When the neutral Na vacancy in Rb2NaAsF6 (#225) (40 atoms per supercell, pure elements as reference) is calculated with MS1 (remark: doubtful: it includes the strain energy of another functional's geometry), the formation energy is 4.35 eV.

When La2Sb(101) (#129) (8.2-Å-thick slab) is calculated with rev-vdW-DF2, the density of states N(E) averaged over approximately EF ± 0.2 eV is 1.451 states/eV per atom.

We ran HISS on a freestanding sheet of TiSnS3Se (#6) (number of layers: 1) (remark: doubtful: the step to a band edge, which was taken from another method's bands, may not hold here) and found that its calculated E_gap is 1.50 eV.

We ran PBEsol on Ge3Si3C2 (#6) and found that its density of states N(E) averaged over approximately EF ± 0.4 eV is 0.200 states/eV per atom.

We ran r2SCAN on USiSe (I4/mmm) and found that its net magnetization is 0.68 Bohr magnetons per atom.

When Re substituting for Si in Ni3Si (Pm-3m) (25% Re) is calculated with OFR2, the density of states N(E) averaged over approximately EF ± 0.4 eV is 0.803 states/eV per atom.

When a neutral Ni interstitial in La2Ni4AgP3 (P-4m2) (30-atom cell, from the pure elements) is calculated with BLYP (remark: doubtful: it includes the strain energy of another functional's geometry), the formation energy is 2.12 eV.

When Ni8Te (I4/mmm) is calculated with SevenNet-0 (machine-learned potential), the G_Hill is 53.51 GPa, the VRH Young's modulus is 146.8 GPa, the single-crystal elastic constant C11 is 267.9 GPa, the single-crystal elastic constant C12 is 131.3 GPa, the single-crystal elastic constant C13 is 167.1 GPa and the single-crystal elastic constant C33 is 251.0 GPa.

When an In atom occupying a Sb lattice site in Hf6IrSb2 (#157) (1/6 substitution) is calculated with r²SCAN+SOC, the density of states N(E) averaged over approximately EF ± 0.4 eV is 0.646 states/eV per atom.

When GeSiO4 (#47) is calculated with HISS, the calculated width of the largest electronic gap close to EF is 6.482 eV and the calculated energy gap between occupied and unoccupied states is 6.482 eV.

When a neutral La-on-Pt antisite in LaPt (Cmcm) (24-atom cell, La-rich) is calculated with PET-MAD-S 1.6 (machine-learned potential), the formation energy is 1.46 eV.

We ran rVV10 on a neutral Ta-on-Nb antisite (site 1 of 2) in TaNb2MoS8 (Cm) (24-atom cell) and found that its density of states N(E) averaged over approximately EF ± 0.4 eV is 0.601 states/eV per atom.

We ran HSE12 on the neutral Te vacancy (site 2 of 2) in a sheet of SiTe2 (periodic cell with 24 atoms) and found that its calculated width of the largest electronic gap close to EF is 2.490 eV and its calculated energy gap between occupied and unoccupied states is 2.490 eV.

We ran r²SCAN+rVV10 on Pt4NiAl2Co3 (Amm2) (remark: doubtful: the cell and its end members may not have kept one structure) and found that its ΔE_mix vs. Cmmm Pt4NiAl5 and Cmmm Pt4NiCo5 is -42.16 meV per atom.

We ran WC on CaMgPt2Al2 (#164) (remark: doubtful) and found that its density of states N(E) averaged over approximately EF ± 0.4 eV is 0.380 states/eV per atom.

We ran r2SCAN on YIr2GaSi(100) (#129) (6.1-Å-thick slab) and found that its specific surface energy is 1.76 J m-2.